First-principles data

Bi2Te3-type In₂Te₃, Zr_In defect, on 1 of 14 sublattice sites
functional: DFT-LDA
density of states within about 0.4 eV of the Fermi level: 0.378 states/eV per atom

tetragonal Ni₃In in I4/mmm, No. 139, (100) facet, 7.5 Å thin film
functional: BEEF-vdW
remark: doubtful: it includes the strain energy of another functional's geometry
surface energy: 1.54 J/m²